Computed values

[LDA] ordered GaP0.5As0.5 (Pm, #6), -1.2% biaxial strain in the (010) plane: hole mass (harmonic mean over directions) = 0.160 m_e, energy relative to the unstrained cell = 3.553 meV/atom, mean in-plane stress, positive in tension = -2.193 GPa
[PBE] Cu3Cd (Pmmm, #47): density of states within about 0.2 eV of the Fermi level = 0.291 states/eV per atom, mean Fermi velocity = 10.88 10⁵ m/s
[MACE-MPA-0+D3(BJ) (machine-learned potential)] Ga3ScO6 (R-3, #148): transverse speed of sound in a polycrystal = 3.758 km/s, elastic Debye temperature = 575.9 K
[PBE] Mg3Sn2O5 (Immm, #71): calculated band gap = 0.00 eV